DFT results

## Ba6TiO8 (Fm-3m)
PET-MAD-S 1.6+D3(BJ) (machine-learned potential) results
lowest optical phonon frequency at Γ (imaginary shown as negative): -39.84 cm^-1

## Ni2Sc2Ge (No. 71)
HSE03 results
V/N: 15.7 Å3/atom